| crystal | space group | functional | result |
|---|---|---|---|
| SrLa<sub>3</sub>NiCoO<sub>8</sub> | No. 6 | r²SCAN+U | 3d orbital population per Co atom (occupied states) 7.0; occupied Co 3d band centre relative to the VBM -3.40 eV; 2p orbital population per O atom (occupied states) 5.0; occupied O 2p band centre relative to the VBM -2.62 eV |
| RhPdAuSn | No. 216 | DFT-r2SCAN | 5s orbital population per Sn atom (occupied states) 1.4; Sn 5s-band center vs. E<sub>F</sub> (occupied states) -8.40 eV; 5p orbital population per Sn atom (occupied states) 2.6; Sn 5p-band center vs. E<sub>F</sub> (occupied states) -4.28 eV |
| Sr12Zn2Co6O25 | C2/m | r²SCAN+U | 3d orbital population per Zn atom (occupied states) 9.9; occupied Zn 3d band centre relative to the VBM -5.26 eV; 3d orbital population per Co atom (occupied states) 6.8; occupied Co 3d band centre relative to the VBM -4.69 eV; 2p orbital population per O atom (occupied states) 5.2; occupied O 2p band centre relative to the VBM -2.15 eV |
| CaRu<sub>2</sub>Ge<sub>2</sub> | No. 70 | DFT-r2SCAN | 4d orbital population per Ru atom (occupied states) 7.6; Ru 4d-band center vs. E<sub>F</sub> (occupied states) -2.12 eV; 4s orbital population per Ge atom (occupied states) 1.4; Ge 4s-band center vs. E<sub>F</sub> (occupied states) -8.90 eV; 4p orbital population per Ge atom (occupied states) 2.8; Ge 4p-band center vs. E<sub>F</sub> (occupied states) -3.16 eV |
| Ca<sub>3</sub>ScAg<sub>4</sub> | No. 123 | DFT-r2SCAN | 3d orbital population per Sc atom (occupied states) 1.9; Sc 3d-band center vs. E<sub>F</sub> (occupied states) -1.67 eV; 4d orbital population per Ag atom (occupied states) 9.9; Ag 4d-band center vs. E<sub>F</sub> (occupied states) -5.13 eV |
| Hg2TeSe | R3m | r²SCAN+rVV10 | 4p orbital population per Se atom (occupied states) 4.9; Se 4p-band center vs. E<sub>F</sub> (occupied states) -2.88 eV |
| Co<sub>5</sub>Cu | No. 38 | DFT-r2SCAN | 3d orbital population per Co atom (occupied states) 7.8; Co 3d-band center vs. E<sub>F</sub> (occupied states) -2.73 eV; 3d orbital population per Cu atom (occupied states) 9.7; Cu 3d-band center vs. E<sub>F</sub> (occupied states) -3.43 eV |
| CsTlGa<sub>2</sub>Br<sub>8</sub> | No. 148 | r²SCAN+rVV10 | 5p orbital population per Cs atom (occupied states) 6.0; occupied Cs 5p band centre relative to the VBM -6.58 eV; 6s orbital population per Tl atom (occupied states) 2.0; occupied Tl 6s band centre relative to the VBM -3.09 eV; 6p orbital population per Tl atom (occupied states) 0.7; 4s orbital population per Ga atom (occupied states) 0.9 |
| BeBrCl | No. 46 | r²SCAN+rVV10 | 4p orbital population per Br atom (occupied states) 5.2; occupied Br 4p band centre relative to the VBM -1.31 eV; 3p orbital population per Cl atom (occupied states) 5.3; occupied Cl 3p band centre relative to the VBM -2.35 eV |
| CuPO<sub>4</sub> | No. 15 | DFT-r2SCAN | 3d orbital population per Cu atom (occupied states) 9.0; occupied Cu 3d band centre relative to the VBM -2.69 eV; 3p orbital population per P atom (occupied states) 1.0; occupied P 3p band centre relative to the VBM -5.25 eV; 2p orbital population per O atom (occupied states) 5.0; occupied O 2p band centre relative to the VBM -3.10 eV |
| UMnAsN | No. 129 | DFT-r2SCAN | 4s orbital population per As atom (occupied states) 1.6; As 4s-band center vs. E<sub>F</sub> (occupied states) -11.61 eV; 4p orbital population per As atom (occupied states) 4.0; As 4p-band center vs. E<sub>F</sub> (occupied states) -3.48 eV; 2p orbital population per N atom (occupied states) 3.7; N 2p-band center vs. E<sub>F</sub> (occupied states) -3.77 eV |
| Mn<sub>5</sub>Co<sub>2</sub> | No. 166 | DFT-r2SCAN | 3d orbital population per Mn atom (occupied states) 5.7; Mn 3d-band center vs. E<sub>F</sub> (occupied states) -2.98 eV; 3d orbital population per Co atom (occupied states) 7.9; Co 3d-band center vs. E<sub>F</sub> (occupied states) -2.07 eV |
| Ti<sub>5</sub>Ge<sub>3</sub>C | No. 193 | DFT-r2SCAN | 2p orbital population per C atom (occupied states) 3.3; C 2p-band center vs. E<sub>F</sub> (occupied states) -3.60 eV |
| Tl2VTe3O12 | R-3m | DFT-r2SCAN | 6s orbital population per Tl atom (occupied states) 1.9; occupied Tl 6s band centre relative to the VBM -3.89 eV; 6p orbital population per Tl atom (occupied states) 0.4; occupied Tl 6p band centre relative to the VBM -4.25 eV; 3d orbital population per V atom (occupied states) 2.9; occupied V 3d band centre relative to the VBM -3.76 eV |
| SrAgSi<sub>3</sub> | No. 107 | DFT-r2SCAN | 4d orbital population per Ag atom (occupied states) 9.7; Ag 4d-band center vs. E<sub>F</sub> (occupied states) -5.92 eV; 3p orbital population per Si atom (occupied states) 3.0; Si 3p-band center vs. E<sub>F</sub> (occupied states) -3.69 eV |
| Rb<sub>2</sub>HgHfI<sub>6</sub> | No. 148 | r²SCAN+rVV10 | 4p orbital population per Rb atom (occupied states) 6.0; occupied Rb 4p band centre relative to the VBM -11.01 eV; 5d orbital population per Hg atom (occupied states) 10; occupied Hg 5d band centre relative to the VBM -5.01 eV; 5d orbital population per Hf atom (occupied states) 2.6; 5p orbital population per I atom (occupied states) 5.4 |
| Na<sub>2</sub>EuF<sub>6</sub> | No. 38 | DFT-r2SCAN | 5d orbital population per Eu atom (occupied states) 1.0; occupied Eu 5d band centre relative to the VBM -2.45 eV; 4f orbital population per Eu atom (occupied states) 5.9; occupied Eu 4f band centre relative to the VBM -1.57 eV; 2p orbital population per F atom (occupied states) 5.5; occupied F 2p band centre relative to the VBM -1.36 eV |
| KYbO<sub>2</sub> | No. 194 | DFT-r2SCAN | 3p orbital population per K atom (occupied states) 5.9; occupied K 3p band centre relative to the VBM -13.36 eV; 5d orbital population per Yb atom (occupied states) 1.2; occupied Yb 5d band centre relative to the VBM -2.86 eV; 4f orbital population per Yb atom (occupied states) 13.1; occupied Yb 4f band centre relative to the VBM -1.51 eV |
| CaFeInO<sub>4</sub> | No. 63 | r²SCAN+U | 3d orbital population per Fe atom (occupied states) 5.7; occupied Fe 3d band centre relative to the VBM -5.08 eV; 5s orbital population per In atom (occupied states) 0.6; occupied In 5s band centre relative to the VBM -4.73 eV; 5p orbital population per In atom (occupied states) 0.8; occupied In 5p band centre relative to the VBM -3.02 eV |
| SnHgAg2Te3S | Cm | r²SCAN+rVV10 | 4d orbital population per Ag atom (occupied states) 9.9; occupied Ag 4d band centre relative to the VBM -3.87 eV; 5d orbital population per Hg atom (occupied states) 10; occupied Hg 5d band centre relative to the VBM -7.07 eV; 5s orbital population per Sn atom (occupied states) 1.4; occupied Sn 5s band centre relative to the VBM -8.30 eV |
| Ca<sub>2</sub>Fe<sub>2</sub>As<sub>2</sub>N | No. 12 | DFT-r2SCAN | 2p orbital population per N atom (occupied states) 4.5; occupied N 2p band centre relative to the VBM -3.87 eV |
| Pd<sub>7</sub>Cu | No. 225 | DFT-r2SCAN | 4d orbital population per Pd atom (occupied states) 9.3; Pd 4d-band center vs. E<sub>F</sub> (occupied states) -2.62 eV; 3d orbital population per Cu atom (occupied states) 9.8; Cu 3d-band center vs. E<sub>F</sub> (occupied states) -1.76 eV |
| La<sub>4</sub>In<sub>2</sub>S | No. 12 | DFT-r2SCAN | 5p orbital population per In atom (occupied states) 2.2; In 5p-band center vs. E<sub>F</sub> (occupied states) -1.13 eV; 3p orbital population per S atom (occupied states) 4.4; S 3p-band center vs. E<sub>F</sub> (occupied states) -4.44 eV |
| Sc<sub>8</sub>Ge<sub>3</sub>BiTe<sub>4</sub> | No. 166 | DFT-r2SCAN | 6s orbital population per Bi atom (occupied states) 1.6; Bi 6s-band center vs. E<sub>F</sub> (occupied states) -11.41 eV; 6p orbital population per Bi atom (occupied states) 3.9; Bi 6p-band center vs. E<sub>F</sub> (occupied states) -2.77 eV; 5s orbital population per Te atom (occupied states) 1.7; Te 5s-band center vs. E<sub>F</sub> (occupied states) -12.19 eV |
| C<sub>36</sub>H<sub>44</sub> | No. 2 | r²SCAN+rVV10 | 2p orbital population per C atom (occupied states) 3.1; occupied C 2p band centre relative to the VBM -5.40 eV; 1s orbital population per H atom (occupied states) 0.7; occupied H 1s band centre relative to the VBM -5.46 eV |
| BaAl<sub>2</sub>Sb<sub>2</sub>O<sub>7</sub> | No. 155 | DFT-r2SCAN | 5p orbital population per Ba atom (occupied states) 5.9; occupied Ba 5p band centre relative to the VBM -10.74 eV; 3p orbital population per Al atom (occupied states) 0.7; occupied Al 3p band centre relative to the VBM -3.40 eV; 5s orbital population per Sb atom (occupied states) 1.4; occupied Sb 5s band centre relative to the VBM -5.69 eV |
| Sr8Bi5Te | I-4 | r²SCAN+rVV10 | 5p orbital population per Te atom (occupied states) 5.3; Te 5p-band center vs. E<sub>F</sub> (occupied states) -2.58 eV |
| Ag<sub>3</sub>RuBr<sub>2</sub>F<sub>6</sub> | No. 12 | DFT-r2SCAN | 2p orbital population per F atom (occupied states) 5.5; occupied F 2p band centre relative to the VBM -4.90 eV |
| Ca<sub>3</sub>Cu<sub>3</sub>Si | No. 12 | DFT-r2SCAN | 3d orbital population per Cu atom (occupied states) 9.8; Cu 3d-band center vs. E<sub>F</sub> (occupied states) -3.19 eV; 3p orbital population per Si atom (occupied states) 3.9; Si 3p-band center vs. E<sub>F</sub> (occupied states) -2.77 eV |
| CoRuP | No. 62 | DFT-r2SCAN | 3d orbital population per Co atom (occupied states) 7.9; Co 3d-band center vs. E<sub>F</sub> (occupied states) -2.71 eV; 4d orbital population per Ru atom (occupied states) 7.3; Ru 4d-band center vs. E<sub>F</sub> (occupied states) -3.17 eV; 3p orbital population per P atom (occupied states) 3.5; P 3p-band center vs. E<sub>F</sub> (occupied states) -6.21 eV |
| Na<sub>2</sub>Cu<sub>2</sub>PuTe<sub>4</sub> | No. 12 | r²SCAN+rVV10 | 3d orbital population per Cu atom (occupied states) 9.8; Cu 3d-band center vs. E<sub>F</sub> (occupied states) -2.38 eV; 6d orbital population per Pu atom (occupied states) 2.5; 5f orbital population per Pu atom (occupied states) 5.3; Pu 5f-band center vs. E<sub>F</sub> (occupied states) -1.23 eV; 5s orbital population per Te atom (occupied states) 1.7 |
| C<sub>5</sub>H<sub>5</sub>ON<sub>3</sub> | No. 2 | r²SCAN+rVV10 | 2p orbital population per C atom (occupied states) 2.4; occupied C 2p band centre relative to the VBM -5.47 eV; 1s orbital population per H atom (occupied states) 0.6; occupied H 1s band centre relative to the VBM -6.57 eV; 2p orbital population per O atom (occupied states) 4.7; occupied O 2p band centre relative to the VBM -2.93 eV |